{"formula": "BeCd₃S₂Se₂", "sg": "P3m1", "case": "+1% (112̄0) biaxial strain, out-of-plane dimension fixed", "xc": "PW91", "mean electron mass [m_e]": 0.13}
{"formula": "ZrTi₂TaVN₅", "sg": "Imm2", "case": "uniaxial [001] strain of -4.5%", "xc": "PBE", "lattice constant a [Å]": 3.147, "lattice constant b [Å]": 4.371, "lattice constant c [Å]": 14.65, "density [g/cm³]": 8.058, "mean distance to the nearest neighbour [Å]": 2.127, "shortest distance from Ta to its first shell of neighbours [Å]": 2.138}
{"formula": "Cu₄S₂SeTe", "sg": "R3m", "xc": "PET-OMAD-S (machine-learned potential)", "energy of formation [eV/atom]": -0.1}
{"formula": "ZrWS₃Te", "sg": "P3m1", "xc": "LDA", "remark": "doubtful: it includes the strain energy of another functional's geometry", "energy of formation [eV/atom]": -1.0}